First-principles data

Crystal & Symmetry & Method & G [GPa] & Young's modulus [GPa] \\
\hline
Sc2GaP & Cmcm & r²SCAN & 51 & 129 \\